Benchmark for villiaumite (NaF)

TO phonon: calculated: PBEsol 240 cm⁻¹; r2SCAN 262 cm⁻¹; LDA 276 cm⁻¹; PBE 224 cm⁻¹; HSE06 238 cm⁻¹; PET-OMat, harmonic, on a structure that the potential relaxed and DFT didn't 228 cm⁻¹; r²SCAN0 267 cm⁻¹; OFR2 264 cm⁻¹; vdW-DF2 246 cm⁻¹; PBE0 239 cm⁻¹; HSEsol 251 cm⁻¹; PET-MAD, harmonic, on a structure that the potential relaxed and DFT didn't 270 cm⁻¹; optB86b-vdW 248 cm⁻¹; r²SCAN+rVV10 272 cm⁻¹ | measured: 244 cm⁻¹ (cubic); 239 cm⁻¹ (rock-salt, neutron scattering)
Formation energy: calculated: PET-MAD-S 1.6+D3(BJ) (machine-learned potential) -3.019 eV/atom; LDA -2.894 eV/atom; the RPA on formation and cohesion (on r²SCAN's orbitals) -2.96 eV/atom; r2SCAN -2.951 eV/atom; PET-OMATPES (a learned potential that was trained on r²SCAN), at its own relaxed structure and not DFT's -2.983 eV/atom; BEEF-vdW -2.868 eV/atom; PBEsol -2.699 eV/atom; BEEF-vdW, with its ensemble's spread -2.868 eV/atom; HSE06 -2.816 eV/atom; r²SCANh -2.974 eV/atom; PBE+D3 -2.798 eV/atom; PBE -2.712 eV/atom; r²SCAN-L -2.846 eV/atom; SCAN -2.985 eV/atom | measured: -571 kJ/mol, or -2.96 eV/atom (formation enthalpy, 298 K)